Task: estimate the DD-PBE0 + transition-state theory with r2SCAN prefactors result for an O vacancy in amorphous In-Ga oxide (In:Ga = 1:2) (180-atom sample no. 6) (remark: a learned potential made the glass; not checked against measurements; corrected for the glass's own relaxation).
Answer: activation energy of diffusion for the defect in the +2 charge state, 100–400 °C 1.61 eV and log10 of the diffusion pre-exponential factor D_0 in cm²/s, charge state +2, 100 to 400 °C -0.7

Q: What does LAK + Boltzmann transport with a constant mean free path give for α-Bi2Pd (C2/m) (r2SCAN structure, axes b < c < a) (remark: the same calculation in r2SCAN missed its lab check)?
A: The directional mean of the ordinary Hall coefficient for ω_cτ ≪ 1 at 295 K (R_H < 0 for electrons) is 2.10 ×10⁻¹⁰ m³/C.

Q: What does r2SCAN+rVV10 on r2SCAN geometries give for the recoil ejection of SiCl from the surface of p(2×2)-reconstructed Si(100) slab (initially adsorbate-free, tilted dimers) with HCl added at an areal density of 0.8 nm⁻² (kick along the outward normal to the group SiCl as a whole, which has 3 Si-Si bonds to the surface and whose Si lies 1.94 Å below the highest atom, 1.18 nm² cell at 0 K) (remark: the same calculation in r2SCAN missed its lab check on differences between elements' cohesive energies)?
A: The energy to remove a neutral SiCl fragment to infinity without any relaxation is 6.56 eV.

Task: estimate the B2GP-PLYP-D3(BJ)//ωB97X-D3(BJ) result for gaseous Fe(OH)(Me-amd) (name: (N,N'-dimethylacetamidinato)(hydroxo)iron) (remark: not checked against measurements).
Answer: vertical IE 7.62 eV and adiabatic ionisation energy 7.15 eV

Q: What does HSE06 on r2SCAN+rVV10 geometries give for ZrO2 with molybdenum on 12.5% of its cation sites and charge-compensating vacancies on 6.25% of its cation sites, in the polar orthorhombic Pca2_1 phase (stress-free, one quasi-random Zr26Mo4O64 cell, uniform polarization reversal with the polar and spacer layers swapping roles) (remark: the band's highest image may be no saddle)?
A: The calculated band gap (at the transition state) is 3.75 eV.

Q: What does transition-state theory on ωB97M-V//r2SCAN+rVV10 give for the reaction O-H* + Ru(EtCp)2 → O-Ru(EtCp)* + EtCpH (Ru(EtCp)2 = bis(ethylcyclopentadienyl)ruthenium) at a full inhibitor layer of HCOOH (bound by HCOOH + OH* → CHO2* + H2O; 1.4 per nm²), less one molecule per cell, on methylated amorphous SiO2 (a model of SiOCH), with 2.8 Si-CH3 and 1.4 OH per nm² (1.45 nm² cell, gas at 10 Pa) (remark: not checked against measurements; one patch of a glass that a learned potential made; the slab may have a lower form; with estimated vibrations)?
A: The log10 of the net turnover frequency in s⁻¹ at 150 °C, neglecting competing reactions is -25.8, the log10 of the net turnover frequency in s⁻¹ at 250 °C, neglecting competing reactions is -20.9 and the log10 of the net turnover frequency in s⁻¹ at 350 °C, neglecting competing reactions is -17.6.

Q: What does GGA-PBEsol give for a rutile TiO2/GeO2 (100) superlattice (7 and 1 cation planes in turn, stress-free, space group P2/m, the ideal rutile cell's axes) (remark: the same calculation in r2SCAN+rVV10 missed its lab check; undoped rutile TiO2 comes out much too soft)?
A: The soft TO mode frequency for E ∥ a is 117 cm^-1, the ω_soft (E ∥ b) is 128 cm^-1, the soft-mode frequency along the c axis is 51 cm^-1, the soft-mode dielectric strength normalised to the sum over all polar phonons (E ∥ a) is 0.11, the soft-mode fraction of the ionic dielectric tensor component ε_ion,bb is 0.47 and the ratio of the soft-mode dielectric strength to the ionic permittivity along c is 0.32.

Q: What does HSE give for a near-interfacial As DB site (backed by one In and two Ga) with hydrogen added to it in the Al2O3/In0.5Ga0.5As(110) heterostructure (0.6 Å into the In0.5Ga0.5As from interface 1, the upper (110) face of In0.5Ga0.5As against Al2O3) (remark: one site in one model)?
A: The net magnetic moment (spin only) in charge state +1 is 1 μ_B and the Hirshfeld spin population of the most spin-polarized atom, As, charge state +1 is 0.70 μ_B.

Task: estimate the GGA-PBEsol result for Gd-substituted wurtzite GaN (16.7% cation-site substitution) ((0001) film at -2% biaxial strain, one quasi-random Ga40Gd8N48 cell) (remark: not checked against measurements).
Answer: thickness-mode electromechanical coupling coefficient kt² 1.6 %

Task: estimate the r2SCAN ΔSCF on r2SCAN+rVV10 geometries result for an N atom (bonded to 2 H and C, and to Si of the surface; donating an H bond to N) of intact adsorbed BuNH2 on amorphous Si3N4 slab terminated by NH2 (4.3 nm⁻²) and NH (4.3 nm⁻²) (coverage 0.86 per nm²) (remark: its lab check passed, but had no case like this; one small patch, and a learned potential made the glass; the surface is metastable, as it has a lower form; a bond of the surface opens).
Answer: binding energy E_b of the nitrogen 1s level with respect to the vacuum level of the surface without adsorbates (calibrated to one measured line) 405.44 eV, binding energy offset of the nitrogen 1s photoemission peak from the substrate's own peak 4.42 eV, N 1s initial-state shift vs. the substrate line 3.65 eV and final-state (screening) contribution to the N 1s binding energy shift from the substrate line 0.77 eV

Task: estimate the HSE result for V_Si near the HfO2/Si(001) interface (4.6 Å into the Si from interface 1, the upper (001) face of Si against HfO2, at a site bonded to 4 Si) (remark: one site in one model; the defect moves or rebonds away from this site; not converged with the cell's size; this method missed its lab check).
Answer: vertical CTL (-1 → 0) referenced to the Si VBM 0.44 eV and ΔQ (0/-1) 6.0 amu^½ Å

Task: estimate the r2SCAN+rVV10 result for an unsupported 2-cation-layer ZrO2 (101) slab cleaved from the tetragonal P42/nmc phase (indexed on a 3.6 × 3.6 × 5.2 Å cell, with 4 H2O taken up on each face per 45 Å² cell) (remark: not checked against measurements; sensitive to the arrangement of H; the k-mesh can miss a band edge).
Answer: mean electron affinity χ of the two faces, referenced to the bulk conduction band minimum 1.43 eV

Q: What does DD-RSH-CAM give for Mg_Ti in rutile titanium dioxide (P42/mnm)?
A: The nearest-neighbor Mg-O distance (charge state 0) is 1.94 Å, the magnitude of the Mg displacement from its lattice site for defect charge 0 is 0.24 Å, the nearest-neighbor Mg-O distance (charge state -2) is 2.06 Å and the magnitude of the Mg displacement from its lattice site for defect charge -2 is 0.00 Å.

Q: What does binary-encounter-Bethe (BEB) theory on Hartree-Fock orbitals with an ωB97M-V threshold give for gaseous SO(OH) (name: hydroxooxosulfur) (remark: not checked against measurements)?
A: The maximum total electron-impact ionization cross section is 5.79 Å² and the electron energy at the ionization cross section maximum is 90 eV.

Q: What does r2SCAN+rVV10 give for the band of the antisymmetric N-C stretch of CH3 bonded to N (mixed with the skeletal bend at Hf bonded to three N and three Ru; one mode per cell) at the reacting site after the step Hf(NMe2)4 → Hf(NMe2)3* + NMe2* on Ru(0001) with no preadsorbed species (1.0 nm² cell) (remark: such values missed their lab check in r2SCAN+rVV10; the product may have lower forms)?
A: The ω_harm is 1170 cm^-1.

Q: What does harmonic transition-state theory on RPBE//rev-vdW-DF2 give for the dissociation of adsorbed Al(CH3)2Cl into adsorbed Al(CH3)Cl and CH3 on Al-terminated θ-CuAl2(001) with 2.2 preadsorbed acetylacetonate ligands per nm² (1.83 nm² cell, acac: acetylacetonate) (remark: the surface itself rearranges; the layer has a lower arrangement that the search missed; may be too fast, as any rise to the separated fragments isn't counted; the reactant is unbound in this method, so this means little)?
A: The base-10 logarithm of the forward reaction rate constant in s⁻¹ at 200 °C is -0.3, the base-10 logarithm of the forward reaction rate constant in s⁻¹ at 300 °C is 1.9 and the base-10 logarithm of the forward reaction rate constant in s⁻¹ at 400 °C is 3.4.